DFT results

DFT-r2SCAN run on Gd7Pd3 (P63mc) finished: avg. Bader charge (Gd) = 0.93 e, avg. Bader charge (Pd) = -2.17 e